Calculated properties

1. Zr-substituted perovskite PbTiO₃ (2 Zr on Ti sites per 8 formula units), space group P4mm, single quasi-random configuration, relaxed stress-free cell: r2SCAN+rVV10 (remark: not checked against measurements; functionals give different forms of the perovskite cell) average bond length at the Pb sites 2.626 Å, shortest Pb bond length 2.491 Å, effective CN of Pb atoms 7.5, maximum deviation of lead from its ideal crystallographic position 0.55 Å, average bond length at the Zr sites 2.071 Å, shortest Zr bond length 1.973 Å